{"compound": "Rb3Au7", "space_group": "Cmmm", "system": "(201) surface", "method": "r²SCAN", "electron work function [eV]": 2.94}
{"compound": "(116)-oriented chalcopyrite MgSiAs2 surface", "method": "r²SCAN+rVV10", "surface energy [J/m2]": 0.97}
{"compound": "ZrCuSiAs-type MnLaAsO", "space_group": "No. 129", "system": "B interstitial defect", "method": "r²SCAN", "binding energy for single-B insertion [eV]": -2.14, "ΔV_rel(B_i) [Å3]": 2.7, "M_tot(host cell + one B atom) − M_tot(host cell) [μ_B]": 1}
{"compound": "(331)-oriented cubic ZnRh2Si surface", "space_group": "No. 225", "method": "r²SCAN", "surface energy [J/m2]": 1.59}
{"compound": "YHfN2", "space_group": "R-3m", "method": "r²SCAN", "surface energy of the most stable facet and termination [J/m2]": 1.43, "work function Φ for the most stable facet and termination [eV]": 1.64}
{"compound": "orthorhombic Sc2Ba2O5", "space_group": "No. 55", "system": "neutral O monovacancy", "method": "r²SCAN", "change in net magnetic moment per vacancy [μ_B]": 0.00}
{"compound": "rhombohedral ordered Ga0.5Al0.5O", "space_group": "No. 166", "method": "r²SCAN", "mean atomic volume [Å³/atom]": 10.3}
{"compound": "Zr3SiO", "space_group": "Cmcm", "method": "GGA-PBEsol", "bulk modulus [GPa]": 167}
{"compound": "(010)-oriented orthorhombic SnScCuS3 surface", "space_group": "No. 36", "method": "r²SCAN", "surface energy [J/m2]": 0.20}
{"compound": "(110)-oriented orthorhombic FeMn3 surface", "space_group": "No. 47", "method": "r²SCAN", "non-dissociative CO adsorption energy with the r2SCAN functional [eV]": -1.59}
{"compound": "tetragonal Bi2Ba5O2", "space_group": "No. 123", "method": "QSGW", "minimum vertical gap Eg,dir in qsGW [eV]": 1.32}
{"compound": "Bi2GeTe4", "space_group": "R3m", "method": "r²SCAN+D4", "modulus of rigidity (G) [GPa]": 19, "elastic modulus [GPa]": 48}
{"compound": "MnFe4Ge", "space_group": "Cmmm", "method": "r²SCAN", "mean formation energy of a set of vacancies [eV]": 1.04}
{"compound": "HgZn3O4", "space_group": "Pm", "system": "neutral O vacancy", "method": "r²SCAN", "change in net magnetic moment per vacancy [μ_B]": 0.00}
{"compound": "tetragonal CuBiOSe", "space_group": "No. 129", "method": "HSE", "Nv*K* for holes (HSE06)": 6.2, "smallest principal hole effective mass (HSE06) [m0]": 0.63, "mh* in the heaviest direction (HSE06) [m0]": 1.40, "smallest HSE06-calculated vertical energy distance from the hole band to the next band near the VB edge [eV]": 0.20, "assured hole complexity factor calculated with the HSE06 hybrid functional": 1.3, "assured hole DOS mass mdh calculated with the HSE06 hybrid functional [m0]": 0.95}
{"compound": "cubic Co7Fe9", "space_group": "No. 221", "method": "r²SCAN, from the Fermi surface", "direction-averaged plasma frequency [eV]": 6.38}
{"compound": "Sr3CuAg2", "space_group": "Pnma", "method": "r²SCAN+rVV10", "mean atomic volume [Å³/atom]": 30.3}
{"compound": "rhombohedral Cs2PdI6O18", "space_group": "No. 148", "method": "r²SCAN", "enthalpy of formation [eV/atom]": -0.57}
{"compound": "InS", "space_group": "I4/mmm", "system": "(211) surface", "method": "r²SCAN", "E_vac − E_VBM [eV]": 5.23}
{"compound": "orthorhombic MnBa2Se3", "space_group": "No. 62", "method": "r²SCAN+rVV10", "equilibrium crystal shape (ECS) elongation": 1.014, "flatness of the crystal's equilibrium form": 1.12, "Wulff area fraction of the main facet family [%]": 33, "average surface energy γ_avg of the Wulff particle [J/m2]": 0.62, "ΔEf (5 nm particle) [eV/atom]": -1.791}
{"compound": "monoclinic Ga2Ag2Te3Se", "space_group": "No. 5", "method": "HSE", "computed band gap [eV]": 1.26}
{"compound": "(110)-oriented bcc Mo surface", "method": "r²SCAN", "meta-GGA (r2SCAN) adsorption energy for *H [eV]": -0.79, "r²SCAN adsorption energy of OH [eV]": -1.396, "r²SCAN adsorption energy difference ΔE_H − ΔE_OH [eV]": 0.60}
{"compound": "trigonal ZrSe2", "space_group": "No. 164", "system": "Fe interstitial defect", "method": "the study of a defect (r²SCAN+rVV10, against HSE06's band edges)", "formation energy of the defect with the Fermi level at mid-gap, under growth conditions that favour it [eV]": -0.22, "formation energy of the interstitial with the Fermi level at midgap, referenced to the pure element [eV]": -0.22}
{"compound": "(001)-oriented tetragonal Ir2Zr2Ca surface", "space_group": "No. 139", "method": "RPBE", "CO adsorption energy using the revised PBE functional of Hammer, Hansen and Nørskov [eV]": -1.492}
{"compound": "(100)-oriented monoclinic Nb2Te2Se surface", "space_group": "No. 12", "method": "r²SCAN+rVV10", "electron work function [eV]": 4.62}
{"compound": "trigonal AlSr2Ge3", "space_group": "No. 156", "method": "r²SCAN", "mean atomic volume [Å³/atom]": 25.6}
{"compound": "orthorhombic Sn15AlO32", "space_group": "No. 69", "method": "B3LYP", "remark": "the magnetic order is undecided", "largest atom-resolved magnetic moment [μ_B]": 0.21, "spontaneous magnetization [T]": 0.02}
{"compound": "alpha-Y2Si2O7", "space_group": "P-1", "system": "interstitial Zn", "method": "the study of a defect (r²SCAN, against HSE06's band edges)", "formation energy of the defect with the Fermi level at mid-gap, under growth conditions that favour it [eV]": 1.34, "formation energy of the interstitial with the Fermi level at midgap, referenced to the pure element [eV]": 1.34}
{"compound": "(001)-oriented monoclinic ordered In0.25Ga1.75Se5 surface", "space_group": "No. 8", "method": "r²SCAN+rVV10", "surface energy [J/m2]": 0.24}
{"compound": "orthorhombic SnLa2O5", "space_group": "No. 62", "method": "the study of doping limits (r²SCAN, against HSE06's band edges)", "upper limit of the Fermi level under n-type doping, measured down from the CBM [eV]": 1.36, "p-type pinning energy relative to the VBM [eV]": 1.50}
{"compound": "(10-1)-oriented monoclinic Ta2LaO6 surface", "space_group": "No. 12", "method": "r²SCAN", "surface energy [J/m2]": 0.96}
{"compound": "(110)-oriented orthorhombic PdDy2Tb surface", "space_group": "No. 62", "method": "r²SCAN", "surface energy [J/m2]": 1.14}